First-principles data

At the r²SCAN level, TiPd<sub>5</sub>Cu<sub>2</sub> (I4/mmm) shows a lattice constant a of 3.971 Å, a lattice constant c of 14.22 Å, a density of 10.47 g/cm³, a mean distance to the nearest neighbour of 2.635 Å and a shortest distance between two atoms of 2.606 Å. At the r²SCAN level, a 2D slab of ordered Zr<sub>0.5</sub>Ti<sub>0.5</sub>S<sub>2</sub> shows a lattice constant a of 3.564 Å, a lattice constant b of 6.175 Å and a height between the outermost atoms of 2.878 Å. According to SevenNet-l3i5 (machine-learned potential), Ta<sub>2</sub>VO<sub>6</sub> (C2/m) has a shear modulus (Hill average) of 56.10 GPa, a Young's modulus (Hill average) of 144.9 GPa, a Poisson's ratio (Hill average) of 0.291, a longitudinal speed of sound in a polycrystal of 5.135 km/s, a transverse speed of sound in a polycrystal of 2.787 km/s and an elastic Debye temperature of 393.8 K. According to LDA (VWN), RuCo<sub>5</sub> (P-3m1) has a density of states within about 0.4 eV of the Fermi level of 1.110 states/eV per atom, a spin polarisation near the Fermi level of -31.31 % and a largest spin moment on one atom of 1.650 μB. According to r²SCAN, a neutral La-site vacancy in LaAu<sub>6</sub> (C2/c) (supercell size: 28 atoms) has a mean outward shift of the defect site's first shell of neighbours of -0.100 Å and a largest shift of a host atom of 0.266 Å. According to PBEsol, BaCa<sub>2</sub>O<sub>3</sub> (P-3m1) has a computed band gap of 2.3 eV. At the r²SCAN level, a neutral N vacancy (site 2 of 4) in Sc5In3N8 (P2/m) (32-atom cell) shows a mean outward shift of the defect site's first shell of neighbours of 0.035 Å and a largest shift of a host atom of 0.116 Å. According to SevenNet-l3i5 (machine-learned potential), Ni<sub>2</sub>Co<sub>3</sub>Ru<sub>5</sub> (Amm2) has a volume of 13 Å³/atom. At the optB88-vdW level, CaRhP (P2<sub>1</sub>3) shows a density of states within about 0.4 eV of the Fermi level of 0.317 states/eV per atom. According to r²SCAN, a neutral Au-on-La antisite (next to 2 Au and 4 Pt) in La<sub>4</sub>Pt<sub>3</sub>Au (Pm-3m) (supercell size: 32 atoms) (remark: doubtful) has a density of states within about 0.4 eV of the Fermi level of 0.567 states/eV per atom. At the PBEsol level, Cd substituting for Ag (10-fold site) in SrAuAg2 (R3m) (1 in 16) shows a substitution energy of -0.1 eV. According to optB88-vdW, W replacing Ti (14-fold site) in Ti<sub>3</sub>NbMn<sub>4</sub> (Pmmm) (1 in every 12 substituted) has a density of states within about 0.4 eV of the Fermi level of 0.915 states/eV per atom. According to r²SCAN, a (001) surface slab of In<sub>2</sub>HfO<sub>5</sub> (~11 Å thick, indexed on the ordered crystal's axes) has an ionization energy of 6.3 eV. According to HISS, a (010)-oriented surface of ordered Rb<sub>0.2</sub>K<sub>0.8</sub>F (C2/m) (film 7.6 angstroms in thickness) has an ionization energy of 7.8 eV. According to LDA, HfZrIr2Sb2 (P-42m) has an energy of formation of -0.7 eV/atom. According to r²SCAN, a neutral W-on-Mo antisite in W<sub>2</sub>MoN<sub>3</sub> (P-6m2) (24-site supercell, all Δμ = 0 relative to the elemental phases) (remark: doubtful: it includes the strain energy of another functional's geometry) has a defect formation energy of 0.6 eV. At the LDA level, alpha′-Ag<sub>3</sub>In (Pm-3m) (remark: doubtful) shows a density of states within about 0.4 eV of the Fermi level of 0.328 states/eV per atom. At the HSE06 level, N replacing O (next to 1 Hf, 2 La and 1 Sr) in SrLa<sub>2</sub>HfO<sub>6</sub> (R3) (1 in every 18 substituted) shows a computed widest gap near the Fermi level of 2.463 eV, a computed gap between filled and empty levels of 2.335 eV, a net spin moment of the cell of 1 μB and a largest spin moment on one atom of 0.736 μB. According to WC, Zn substituting for Pt in Pt2Si (I4/mmm) (12.5% Zn) has a density of states within about 0.4 eV of the Fermi level of 0.343 states/eV per atom. At the PBEsol level, a (001)-oriented surface of BaPtGe (P2<sub>1</sub>3) (film 6.7 angstroms in thickness) shows an electron affinity of 3.0 eV. At the LDA level, a (100)-oriented surface of Cs<sub>2</sub>Rb<sub>2</sub>OAt<sub>2</sub> (I4/mmm) (film 5.7 angstroms in thickness) shows an ionization energy of 3.3 eV. According to MACE-MPA-0 (machine-learned potential), TaVW<sub>4</sub> (P4/mmm) has a lowest optical phonon at the zone centre (negative if imaginary) of 75.89 cm⁻¹. According to PBEsol, Ti replacing Bi in Li<sub>2</sub>AgBiCl<sub>6</sub> (R3) (1 in every 4 substituted) has a computed widest gap near the Fermi level of 1.820 eV and a computed gap between filled and empty levels of 0.000 eV. At the r2SCANh level, Sb replacing Mg in Mg<sub>2</sub>AgInS<sub>4</sub> (I-42m) (1 in every 10 substituted) (remark: doubtful) shows a net spin moment of the cell of 1 μB.